DFT results

Compound; Symmetry; Theory; Energy relative to the composition-weighted average of TiTaSi and HfTaSi in their I4/mmm forms [meV/atom]
Ta₂TiHfSi₂; Fmm2, #42; PET-OMAD-S (machine-learned potential); 9.337